TaN (space group Fm-3m), free-standing 0.38 nm thick (111) film, 3 atomic layers, both faces Ta-terminated, 300 K, current along [10-1]
functional: PBEsol on rescaled r2SCAN geometries
remark: not checked against measurements
ballistic conductance per unit width at E − E_F = -0.2 eV: 5.35 G₀/nm
ballistic conductance per unit width at E − E_F = -0.1 eV: 5.18 G₀/nm
ballistic conductance per unit width at E − E_F = +0.1 eV: 5.58 G₀/nm
ballistic conductance per unit width at E − E_F = +0.2 eV: 5.75 G₀/nm

Al₂O₃ on In₃GaZn₂O₈ (both amorphous), O atom (bonded to 3 Al at 1.79 to 1.85 Å; 2.5 Å from the defect's centre; 5.3 Å into the amorphous Al2O3 from the other interface) at an O vacancy (charge 0; 5.2 Å into the amorphous Al2O3 from the interface) in a stack
functional: HSE06 ΔSCF
remark: atoms' shifts narrowly missed their lab check; one small model of the interface
O 1s binding energy shift relative to the average inside the defect-free amorphous Al₂O₃: 0.04 eV

HfO₂/N-incorporated SiO₂ on (001) silicon, Hf atom (bonded to 7 O at 2.04 to 2.37 Å; 5.3 Å into the amorphous HfO2 from the SiO2/HfO2 interface nearest the channel's lower face) in a stack
functional: HSE06
remark: one small model of the interface
ground-state IAO charge of Hf: 1.56 e

vacancy-compensated Lu-doped Pca2₁ Hf₀.₅Zr₀.₅O₂, Lu on 6.25% of cation sites and vacancies on 1.56% of O sites, epitaxially strained to the (111) plane of the polar phase at 0% biaxial strain, in its own lowest-energy orientation, single Hf₁₅Zr₁₅Lu₂O₆₃ SQS
functional: LDA
remark: not checked against measurements
calculated band-gap energy (counting any defect levels): 3.4 eV

SiO₂/Si₃N₄ stack, N atom (bonded to 1 N at 1.51 Å and 2 Si at 1.72 to 1.82 Å; 2.6 Å from the defect's centre; 3.5 Å into the amorphous Si3N4 from the interface) at interstitial O (charge 0; 2.4 Å into the amorphous Si3N4 from the interface) in a stack
functional: HSE06 ΔSCF
remark: atoms' shifts narrowly missed their lab check; one small model of the interface; atoms move off their sites
N 1s binding energy shift relative to the average inside the defect-free amorphous Si₃N₄: 1.29 eV

neutral aqueous hydrolysis of Si(OH)₃-F at the Si–F bond, no added explicit waters, c(etchant) = 1 mol dm⁻³, via an associative pathway
functional: r2SCAN-D4/SMD//B3LYP-D4
remark: this method missed its lab check; the change with temperature is unreliable
log10 of the pseudo-first-order Eyring rate constant per bond in s⁻¹ at 80 °C in pure water: -6.7
log10 of the pseudo-first-order Eyring rate constant per bond in s⁻¹ at 160 °C in pure water: -4.0

SiF₃-H + H₂O₂ + F⁻ reaction in water oxidizing the Si-H bond, stepwise oxidation mechanism, with 3 additional explicit waters, etchant as a preformed complex at 1 M
functional: r2SCAN-D4/SMD//B3LYP-D4
remark: this method missed its lab check; the change with temperature is unreliable
decadic logarithm of the Eyring–Polanyi rate per bond in s⁻¹ at 80 °C with the pre-formed etchant complex at 1 mol dm⁻³: 4.3

bare Al(111) surface, ordered monolayer of the phosphonic acid C11H25O3P (R-PO(OH)2 → RPO3H* + ½ H2, R = undecyl)
functional: rev-vdW-DF2
remark: this kind of calculation missed its lab check
packing density with the lowest energy per molecule among 3.63, 4.15 and 4.84: 4.15 molecules/nm²

*MoO₂F₂ → *MoO₂F + *F on Mo(110) predosed with fluorine to 10.7 atoms nm⁻², cell cross-section 1.12 nm^2
functional: rev-vdW-DF2
remark: this method missed its lab check on clean surfaces' barriers; the layer has a lower arrangement that the search missed; the saddle has no imaginary mode on a rigid slab; the layer rearranges into a higher form than its reference, and a lower one may exist; an earlier saddle may be higher
transition-state energy relative to the gas-phase reactant: -2.95 eV
change in transition-state energy from the clean surface, with both energies relative to the gas: 0.66 eV

Pt(111)/wz-Al₀.₆₇Sc₀.₃₃N(0001)/Pt(111) heterostructure under short-circuit conditions, 8 cation planes thick, ordered alloy with zigzag chains of the rarer cation, fcc Pt strained to fit the film, abrupt single-domain model, polarized from bottom to top, with one added N atom in the bottom electrode, one per 55 Å², neutral cell
functional: PBEsol with a finer k-mesh on r2SCAN+rVV10 geometries
remark: not checked against measurements
raw formation energy of an added N atom with respect to N₂ at 0 K: 0.92 eV

a Si dangling bond (backed by three C) near the interface of SiO2 on the polar faces of 4H-SiC (model 3), 0.6 Å into the 4H-SiC from interface 1, the Si face, (0001), of 4H-SiC against SiO2, total charge 0, reaction: Si• + HF → Si-F + H
functional: r2SCAN
remark: one path at one site in one model; the released atom ends up bonded, not free; only H's modes are counted, with one too many at the saddle; not checked against measurements
ZPE(TS) − ZPE(initial state), H isotope: -0.177 eV
ΔE_ZPE‡ (forward, D): -0.125 eV
ZPE(transition state) − ZPE(final state) for hydrogen: -0.118 eV
zero-point vibrational energy correction to the reverse activation barrier, deuterium isotope: -0.084 eV
ΔE_ZPE (reaction, H): -0.059 eV
difference in zero-point energy between products and reactants, with deuterium: -0.042 eV

α-cristobalite SiO₂(101) surface, reconstructed and NH₂-decorated, after 3.7 NH₂/nm² were exchanged for F, reaction NH2(surface) + 1/2 F2(g) → F(surface) + 1/2 N2(g) + H2(g), 1.63 nm^2 surface supercell
functional: HSE06//r2SCAN+rVV10
remark: not checked against measurements; the surface is metastable, as it has a lower form
mean energy change of the reaction on going from zero to this coverage: -2.63 eV

titanium carbide (space group Fm-3m), phosphorus trapped by the titanium vacancy, P in a 4C shell, host C pushed off the lattice, vacancy formation included, P2 gas and pure Ti as reservoirs
functional: r2SCAN+rVV10 on rescaled r2SCAN geometries
remark: not checked against measurements
energy of solution ΔE_sol (ZPE not included): 4.10 eV
zero-point-corrected dissolution energy (zero-point term from r²SCAN): 4.16 eV

polar orthorhombic hafnia (space group Pca2₁), W(Hf), charge -1, spin 3/2, about C1 symmetry, nucleus: Hf with 7 O at 2.05 to 2.27 Å, 3.4 Å from the atom with the most spin
functional: HSE06
remark: hardly checked against measurements for such a metal; the electron may be partly the host's own; the isotropic part lacks core polarization
hafnium-177 hyperfine interaction tensor eigenvalue closest to zero: 6.65 MHz
¹⁷⁷Hf A-tensor eigenvalue of intermediate magnitude: 6.96 MHz
principal component of A(¹⁷⁷Hf) with the largest absolute value: 7.40 MHz

HZO (space group Pc), Ta(Hf)–Al(Hf), polar orthorhombic phase, Hf and Zr in alternate (001) planes, charge -1, spin 1/2, about C1 symmetry, nucleus: Zr with 7 O at 2.08 to 2.29 Å, 3.39 Å from the atom with the most spin
functional: HSE06
remark: not checked against measurements
quadrupole interaction constant eQV_zz/h for zirconium-91: 31.9 MHz
nuclear quadrupole coupling asymmetry η: 0.48

bare tetragonal SrTiO3(001), SrO-ended, etch step F2(g) → 2 F (each on 2 Sr) (F2 breaking its F-F bond), 1.21 nm² cell
functional: HSE06-D3(BJ)//r2SCAN+rVV10
remark: not checked against measurements
ΔE from the separated reactants to the product: -4.20 eV

a-InGaZnO (In:Ga:Zn = 3:1:1), O atom (bonded to 2 In and 1 Ga at 1.85 to 2.12 Å), sample 7, generated by quenching, no defect introduced
functional: r2SCAN with semicore states
remark: such values missed their lab check; a learned potential made the glass
NQCC C_Q for ¹⁷O: 4.22 MHz

substitutional As_Si at the coincidence boundary between B20 CoSi (001) and Ti (0001), most compressed Si site substituted, 1.15 nm² of interface per solute atom, supercell of 6:15 surface unit cells, rotated 0°, strain on Ti 3.4% and -0.5%
functional: r2SCAN
remark: not checked against measurements; an idealized interface, with no sites tried inside the Ti; the partner has distorted; r2SCAN probably overstates its magnetism; a lower structure may exist; a lower, rearranged form isn't counted; may not be fully relaxed; the host has moments that may be an artifact; the interface was relaxed in a higher electronic state
E_seg relative to a substitutional site in bulk CoSi (negative if bound): -0.12 eV

copper (space group Fm-3m), randomly distributed substitutional Re on Cu sites, defect-to-lattice-site ratio 2.9:100
functional: PBEsol
shortest Re–Re distance: 2.37 Å
shortest Re–Cu distance: 2.50 Å
shortest Cu–Cu distance: 2.44 Å

clean Ir(111) surface, band of the wag of CH2 bonded to two Ir (one mode per cell) at the reacting site after the step Me* → CH2* + H* (earlier: Me is adsorbed alone), supercell cross-section 1.0 nm²
functional: r2SCAN+rVV10
remark: such values missed their lab check in r2SCAN+rVV10; other bonds also changed, which the equation doesn't show; the product may have lower forms
harmonic frequency: 879 cm⁻¹
harmonic freq. (deuterated, H → D): 662 cm⁻¹

amorphous In-Zn-O with In:Zn = 2:1, O atom (bonded to 3 In and 1 Zn at 2.11 to 2.16 Å), sample 3, generated by quenching, no defect introduced
functional: LAK on r2SCAN geometries
remark: such values missed their lab check; a learned potential made the glass
NQCC C_Q for ¹⁷O: -2.14 MHz

reaction Rh(C2H4)2(acac)* → Rh(C2H4)2* + acac* on Rh(211) precovered with 11.2 H per nm², 1.78 nm² cell, acac: acetylacetonate
functional: rev-vdW-DF2
transition-state Rh–O bond length for the bond being broken: 2.81 Å
rigid-slab imaginary frequency at the first-order saddle point, given as a positive number: 50 cm⁻¹
q_Bader(ads) at the TS: -0.21 e
zero-point energy correction to the forward activation energy: -0.05 eV

a-InGaZnO (In:Ga:Zn = 2:3:1), In atom (neighbours O at 2.07, 2.09, 2.19, 2.20 and 2.21 Å; nearest metal Ga at 3.22 Å; 1.98 Å from the defect) at an O vacancy (charge +2; the missing O was bonded to 1 In and 2 Ga; nearest metals Ga at 2.0 Å, In at 2.0 Å, Ga at 3.0 Å, Ga at 3.1 Å and Ga at 3.5 Å)
functional: r2SCAN
remark: not checked against measurements; a learned potential made the glass; without the cell's charged background, about 0.2 eV higher per unit of positive charge; with the core hole its sign may differ
initial-state In 1s core-level binding energy shift relative to the In average in the defect-free film: 0.45 eV
initial-state In 1s core-level shift (CLS) from the same atom's binding energy in the pristine structure: 0.53 eV

amorphous Ta₂O₅ surface bearing 4.7 OH per square nanometer, etch step *Ta + *OH + HI(g) → *Ta-I + H2O(g) (HI turning OH into H2O), before the step the site Ta has bonds to O of 1.86, 1.90, 1.93, 1.97, 2.16 and 2.17 Å, 1.27 nm² slab cell
functional: HSE06-D3(BJ)//r2SCAN+rVV10
remark: not checked against measurements; a better way to the gas may need less; a higher saddle may lie on the way; one patch of a glass that a learned potential made; the saddle covers only a later part of the step; the surface is metastable, as it has a lower form
effective barrier (largest energy rise from an earlier to a later state along the pathway, including desorption): 0.51 eV